Simulation summary

According to hybrid DFT (HSE06), a (100)-oriented surface of ZrPt₂Si₂ in P4/nmm, tetragonal (5.8 Å thick) has a work function of 4.78 eV.